| compound | symmetry | case | theory | result |
|---|---|---|---|---|
| S4SnV | P2/m, monoclinic | uniaxial [001] strain of -1.6% | PBE+D3(BJ) | maximum distance from V to its first-shell neighbors 2.396 angstrom; mean transverse strain ε_trans 0.530 % |
| MoPt2-type Pt2V | Immm, orthorhombic | +1.2% (100) biaxial strain | r2SCAN meta-GGA | maximum distance from V to its first-shell neighbors 2.885 angstrom; relative change in the (100) interplanar spacing -0.707 % |